Computed values

[EAM (force field)] Co2PdNi3 intermetallic (C2/m) (remark: without LO-TO splitting): top zone-centre optical mode = 293 1/cm
[PBEsol] HfPd5In4 (P4/mmm) (remark: without LO-TO splitting): top zone-centre optical mode = 164 1/cm